Simulation summary

Formula; System; Theory; Result
VOBr; sheet, +4% biaxial strain in its plane; DFT-PBEsol; net magnetization 0.67 Bohr magnetons per atom
cubic lead(II) titanate; -; PBE+U; computed energy band gap 1.86 eV